Computed values

According to HSE06 ΔSCF on r2SCAN geometries, an O atom (of a hydroxyl; neighbours Ga at 1.91 Å (which has 4 O), Ga at 1.94 Å (5 O); H at 0.997 Å; 1.0 Å from the defect) at interstitial H (charge +1; as a hydroxyl; nearest metals Ga at 2.4 Å, Ga at 2.5 Å, Ga at 2.5 Å, Zn at 2.6 Å and In at 3.1 Å) in amorphous phase of In-Ga-Zn-O with 1:3:2 cation stoichiometry (remark: a learned potential made the glass; without the cell's charged background, about 0.2 eV higher per unit of positive charge) has a ΔBE(O 1s) relative to the O mean in the defect-free film of 2.01 eV.
According to HSE06 ΔSCF on r2SCAN geometries, an O atom (neighbours Ga at 1.90 Å (which has 4 O), Ga at 1.97 Å (5 O), In at 2.20 Å (5 O), In at 2.24 Å (6 O); 2.45 Å from the defect) at an O vacancy holding one H (charge +1; as H on metal; the missing O was bonded to 1 In and 2 Ga; nearest metals Ga at 1.7 Å, In at 2.0 Å, Ga at 2.6 Å, Ga at 3.3 Å and In at 3.4 Å) in In-Ga-O in the amorphous phase (In:Ga at. ratio 1:2) (remark: not checked against measurements; a learned potential made the glass; without the cell's charged background, about 0.2 eV higher per unit of positive charge) has a ΔBE(O 1s) relative to the O mean in the defect-free film of 0.64 eV.
According to LAK ΔSCF on r2SCAN geometries, an O atom (neighbours Ga at 1.81 Å (which has 4 O), In at 2.07 Å (4 O), In at 2.42 Å (6 O); 2.03 Å from the defect) at an O vacancy (charge +2; the missing O was bonded to 1 In and 2 Ga; nearest metals Ga at 2.0 Å, In at 2.4 Å, Ga at 3.0 Å, Ga at 3.1 Å and Ga at 3.2 Å) in amorphous In-Ga-Zn oxide (In:Ga:Zn = 1:2:1) (remark: not checked against measurements; a learned potential made the glass; without the cell's charged background, about 0.2 eV higher per unit of positive charge) has a ΔBE(O 1s) relative to the O mean in the defect-free film of -0.25 eV.
According to HSE06 ΔSCF, an O atom (bonded to 1 Si at 1.62 Å and 1 Hf at 2.02 Å with an angle of 149°; 2.5 Å from the defect's centre; 1.3 Å into the amorphous SiO2 from the interface) at an O vacancy with added 2 H (charge +2; 0.9 Å into the monoclinic HfO2 from the interface) in a stack of monoclinic HfO2(001) on amorphous SiO2 (remark: atoms' shifts narrowly missed their lab check; one small model of the interface; includes this model's interface dipole) has an O 1s XPS chemical shift from the mean line inside the monoclinic HfO2 layer of the defect-free stack of 0.69 eV.
At the HSE06 ΔSCF level, an added O atom (bonded to 2 Si at 1.62 Å with an angle of 150°; 2.4 Å into the amorphous Si3N4 from the interface) at interstitial O (charge 0; 2.4 Å into the amorphous Si3N4 from the interface) in a stack of SiO2 over Si3N4 (remark: atoms' shifts narrowly missed their lab check; one small model of the interface; atoms move off their sites; includes this model's interface dipole) shows an O 1s binding energy shift relative to the average inside the defect-free amorphous SiO2 of -0.73 eV.
According to PBEsol ΔSCF on r2SCAN geometries, the complex formed by Hf on the Zr site and La on the Zr site in monoclinic ZrO2 (charge -1, atom: O with 2 Zr at 2.13 to 2.20 Å, 1 Hf at 2.14 Å and 1 La at 2.33 Å, 2.1 Å from the defect) (remark: such values missed their lab check) has an oxygen 1s core-electron binding energy minus its value at the same site in the defect-free lattice of -0.23 eV and an O 1s binding energy minus its site-averaged value in the defect-free lattice of -0.01 eV.
According to r2SCAN ΔSCF on HSE06+D3(BJ) geometries, an O atom (bonded to 2 H at 1.00 to 1.01 Å and 1 Al at 1.99 Å; 2.3 Å from the defect's centre; 1.0 Å into the amorphous Al2O3 from the interface) at an O dangling bond (backed by one Al) (charge -1; 1.4 Å into the amorphous Al2O3 from the interface) in a stack of non-crystalline Al2O3 on top of a single WSe2 monolayer (remark: atoms' shifts narrowly missed their lab check; one small model of the interface; includes a wider rearrangement of the stack; a bond of the stack has broken) has a change in the same atom's O 1s binding energy on introducing the defect of 0.85 eV.
At the HSE06 ΔSCF on r2SCAN geometries level, an O atom (neighbours Zn at 1.92 Å (which has 4 O), In at 2.07 Å (4 O), In at 2.12 Å (4 O); 1.87 Å from the defect) at an O vacancy (charge +2; the missing O was bonded to 1 In, 1 Ga and 1 Zn; nearest metals Zn at 1.8 Å, In at 2.3 Å, Ga at 2.5 Å, Ga at 3.5 Å and In at 4.0 Å) in a-InGaZnO4 (low density, 5.24 g/cc) (remark: not checked against measurements; a learned potential made the glass; includes a lasting rearrangement of the glass; without the cell's charged background, about 0.2 eV higher per unit of positive charge) shows a ΔBE(O 1s) relative to the O mean in the defect-free film of 0.29 eV.
According to r2SCAN ΔSCF, the complex formed by Ga on the Hf site and Y on the Zr site in ordered Hf0.5Zr0.5O2 [Pc, No. 7] (polar orthorhombic phase, Hf and Zr in alternate (001) planes, charge 0, atom: O with 1 O at 1.50 Å, 1 Ga at 1.94 Å and 1 Zr at 2.32 Å, 1.9 Å from the defect) (remark: such values missed their lab check) has an oxygen 1s core-electron binding energy minus its value at the same site in the defect-free lattice of 2.64 eV, an O 1s binding energy minus its site-averaged value in the defect-free lattice of 2.42 eV, an initial-state O 1s binding-energy shift with respect to the corresponding site in the pristine crystal of 2.66 eV and a screening contribution to the O 1s binding-energy shift with respect to the corresponding site in the pristine crystal of -0.02 eV.
At the PBEsol ΔSCF on r2SCAN+rVV10 geometries level, an O atom (in CO; bonded to C) of reacted Mo(CO)6 (split into C5MoO5 (on O) and CO (on W)) on W(110), with half a layer of O in threefold hollows (2×1) (coverage 0.88 per nm²) (remark: not checked against measurements; other products may be lower) shows an O 1s XPS chemical shift (work function of the adsorbate-free surface added) from O bound to C in gas-phase molybdenum hexacarbonyl of -3.40 eV.
At the HSE06 ΔSCF on r2SCAN geometries level, the complex formed by Nb on the Mo site and O on the S site in 2H-MoS2 [P6_3/mmc, No. 194] (2H polytype, at the measured lattice, charge -1, atom: O with 2 Mo at 2.07 Å and 1 Nb at 2.08 Å, part of the defect) (remark: such values missed their lab check) shows an O 1s XPS chemical shift vs. O on the S site (q = 0) of -0.60 eV.
At the r2SCAN ΔSCF level, Bi on Y's site in cubic Y2O3 [Ia-3] (charge -2, on the Y site with 6 O at 2.25 to 2.33 Å, atom: O with 3 Y at 2.13 to 2.23 Å, 3.4 Å from the defect) (remark: such values missed their lab check) shows a ΔE_B(O 1s) relative to the perfect crystal of -1.31 eV, an initial-state contribution to the O 1s core-level shift relative to the perfect crystal of -1.23 eV and a final-state term of the O 1s CLS (referenced to the defect-free bulk) of -0.08 eV.